H-covered 4H-SiC(11-20), reaction AlCH3(g) + H* → AlH(CH3)* (insertion in a surface bond) at a surface Si atom, 1.07 nm² cell; r²SCAN+rVV10; length of the new Al-Si bond in the product 2.49 Å; length of the new Al-H bond in the product 1.60 Å